DFT results

Zn3Te2Se (Cc, monoclinic) / Boltzmann equation in r²SCAN+rVV10 / share of the lattice thermal conductivity that is tunnelling between modes at 300 K by the Boltzmann equation in r2SCAN 2.00 % / ratio of the best direction's lattice thermal conductivity to the worst's at 300 K by the Boltzmann equation in r2SCAN 1.14 / lattice thermal conductivity in its worst direction at 300 K by the Boltzmann equation in r2SCAN 10.03 W/(m K) / mean width of the phonons, as a share of their frequency, at 300 K by the Boltzmann equation in r2SCAN 0.90 % / mean lattice thermal conductivity at 300 K by the Boltzmann equation in r2SCAN 10.76 W/(m K)
ScAsTe (Pnma, orthorhombic) / Boltzmann equation in r²SCAN / share of the lattice thermal conductivity that is tunnelling between modes at 300 K by the Boltzmann equation in r2SCAN 3.61 % / ratio of the lattice thermal conductivity in r2SCAN at 300 K in the best direction to that in the worst 1.7 / lattice thermal conductivity in r2SCAN at 300 K in the worst direction 3.39 W/(m K) / mean width of the phonons, as a share of their frequency, in r2SCAN at 300 K 1.1 % / mean lattice thermal conductivity at 300 K by the Boltzmann equation in r2SCAN 4.50 W/(m K)
zincospiroffite (Zn2Te3O8) / Boltzmann equation in r²SCAN / share of the lattice thermal conductivity that is tunnelling between modes at 300 K by the Boltzmann equation in r2SCAN 24.00 % / ratio of the best direction's lattice thermal conductivity to the worst's at 300 K by the Boltzmann equation in r2SCAN 1.50 / lattice thermal conductivity in its worst direction at 300 K by the Boltzmann equation in r2SCAN 1.51 W/(m K) / mean width of the phonons, as a share of their frequency, at 300 K by the Boltzmann equation in r2SCAN 3.70 % / mean lattice thermal conductivity at 300 K by the Boltzmann equation in r2SCAN 1.81 W/(m K)
LiSiS2 (P2/m, monoclinic) / Boltzmann equation in r²SCAN / share of the lattice thermal conductivity that is tunnelling between modes at 300 K by the Boltzmann equation in r2SCAN 11.90 % / ratio of the best direction's lattice thermal conductivity to the worst's at 300 K by the Boltzmann equation in r2SCAN 4.23 / lattice thermal conductivity in its worst direction at 300 K by the Boltzmann equation in r2SCAN 1.02 W/(m K) / mean width of the phonons, as a share of their frequency, at 300 K by the Boltzmann equation in r2SCAN 7.08 % / mean lattice thermal conductivity at 300 K by the Boltzmann equation in r2SCAN 2.44 W/(m K)